Simulation summary

formula; case; theory; remark; maximum cumulative energy rise as the domain wall passes the defect, easier direction [eV]; highest overall energy barrier for domain-wall motion past the defect in the harder direction [eV]
proton bound to O at the head-to-tail 90° domain wall on (101) in tetragonal PbTiO3; charge +1, defect at (0.5, 0, 0.5) of the non-polar parent's cell, one defect per 89 Å² of wall; PBEsol on r2SCAN+rVV10 geometries; "not checked against measurements; the periodic cell distorts the wall's potential step; uncorrected for its images' field, which can attract the wall; a lower bound"; 0.156; 0.159
Fe in place of Ti at the head-to-tail 90° domain wall on (101) in tetragonal PbTiO3; charge -1, defect at (0.5, 0.5, 0.5) of the non-polar parent's cell, one defect per 89 Å² of wall; PBEsol on r2SCAN+rVV10 geometries; "not checked against measurements; the periodic cell distorts the wall's potential step; uncorrected for its images' field, which can attract the wall; a lower bound"; 0.086; 0.100
F substituting for O at the head-to-tail 90° (101) domain wall in tetragonal PbTiO₃; charge +1, defect at (0.5, 0.5, 0) of the non-polar parent's cell, one defect per 89 Å² of wall; r2SCAN+rVV10; "not checked against measurements; the periodic cell distorts the wall's potential step; uncorrected for its images' field, which can attract the wall; a lower bound"; 0.267; 0.279
(La_Hf, V_O) defect pair at the 180° domain wall parallel to (100) in the polar orthorhombic Pca2₁ phase of HfO₂; with the tetragonal pattern kept and the polar layers in register, charge +1, defect at (0, 0, 0) and (0.25, -0.25, -0.25) of the non-polar parent's cell, 3-fold O site, one defect per 51 Å² of wall, wall moving with oxygen staying in its cation tetrahedron; LDA on r2SCAN+rVV10 geometries; "not checked against measurements; the wall slides freely from some places; the fixed cell favours places midway through a step; depends on the cell's width; uncorrected for its images' field, which can attract the wall"; 0.539; 1.404
Al-doped 180° (010) domain wall (Al on the Hf site) in the polar orthorhombic Pca2_1 phase of Hf₀.₅Zr₀.₅O₂; with the tetragonal pattern kept and the polar layers in register, cations ordered in planes that alternate along c, at +1% biaxial strain across the polar axis, charge -1, defect at (0, 0, 0) of the non-polar parent's cell, one defect per 53 Å² of wall, wall moving with oxygen staying in its cation tetrahedron; HSE06 on r2SCAN+rVV10 geometries; "not checked against measurements; the wall slides freely from some places; uncorrected for its images' field, which can attract the wall"; 0.608; 0.610
(La_Hf, V_O) defect pair at the 180° domain wall parallel to (100) in the polar orthorhombic Pca2₁ phase of Hf₀.₅Zr₀.₅O₂; with the tetragonal pattern reversed and the polar layers in register, cations ordered in planes that alternate along c, charge +1, defect at (0, 0, 0) and (0.25, -0.25, 0.25) of the non-polar parent's cell, 3-fold O site, one defect per 51 Å² of wall, wall moving with oxygen crossing the cation plane; HSE06 on r2SCAN+rVV10 geometries; "not checked against measurements; the defect changes its form as the wall passes; a layer can be half reversed, so the wall's places are only nominal; the defect's form is only metastable; the wall slides freely from some places; a well on the path isn't counted; uncorrected for its images' field, which can attract the wall"; 1.773; 1.807
Ga vacancy complexed with substitutional O on the N site at the 180° (10-10) domain wall in wurtzite GaN; the zigzag inversion boundary IDB*, charge -2, defect at (0.333, 0.667, 0) and (-0.333, 0.333, 0) of the non-polar parent's cell, one defect per 99 Å² of wall, wall moving held flat; LDA on r2SCAN+rVV10 geometries; "not checked against measurements; uncorrected for its images' field, which can attract the wall"; 4.175; 4.239
silicon on the hafnium sublattice at the 90-degree head-to-tail (011) domain wall in Pca21-phase HfO₂; a twin that exchanges b and c, by the operation (a,c,b), charge 0, defect at (0, 0, 0) of the non-polar parent's cell, one defect per 74 Å² of wall, wall moving with oxygen staying in its cation tetrahedron; r2SCAN+rVV10; "not checked against measurements; the wall slides freely from some places; only estimated from the clean wall's barrier"; 0.621; 0.622
vacancy of O at the head-to-tail 90° domain wall on (101) in tetragonal PbTiO3; charge +2, defect at (0, 0.5, 0.5) of the non-polar parent's cell, one defect per 89 Å² of wall; PBEsol on r2SCAN+rVV10 geometries; "not checked against measurements; the periodic cell distorts the wall's potential step; uncorrected for its images' field, which can attract the wall; a lower bound"; 0.098; 0.359
Al in place of Zr paired with a vacancy of O at the 180° domain wall on (100) in polar orthorhombic (Pca21) ZrO2; with the tetragonal pattern reversed and the polar layers in register, charge +1, defect at (0, 0, 0) and (-0.25, -0.25, 0.25) of the non-polar parent's cell, 3-fold O site, one defect per 51 Å² of wall, wall moving with oxygen crossing the cation plane; r2SCAN+rVV10; "not checked against measurements; the wall slides freely from some places; uncorrected for its images' field, which can attract the wall"; 0.838; 0.998
V_O at the 180° (100) DW in polar o-phase HfO₂ (Pca2_1); with the tetragonal pattern reversed and the polar layers in register, charge +1, defect at (0.25, 0.75, 0.25) of the non-polar parent's cell, 3-fold O site, one defect per 51 Å² of wall, wall moving with oxygen crossing the cation plane; r2SCAN+rVV10; "not checked against measurements; the wall slides freely from some places; uncorrected for its images' field, which can attract the wall"; 0.685; 0.700
Sc_Ga–O_N complex at the 180° domain wall lying in the (21-30) plane of wurtzite GaN; an IDB* with a kink every 2½ cells, whose step moves those kinks, charge +1, defect at (0.333, 0.667, 0) and (-0.333, 0.333, 0) of the non-polar parent's cell, one defect per 87 Å² of wall; HSE06 on r2SCAN+rVV10 geometries; "not checked against measurements; uncorrected for its images' field, which can attract the wall"; 1.422; 1.450